According to r2SCAN, CoNi3 [C2/m] has a DOS within ~0.4 eV of EF of 1.062 states/eV per atom, a spin polarization ratio near the Fermi energy of -72.88 % and a maximum spin magnetic moment on a single atom of 1.943 μB. In the lab, CoNi3 (Fm-3m) shows an ordered moment of 1.9 μB (for Co, neutron diffraction).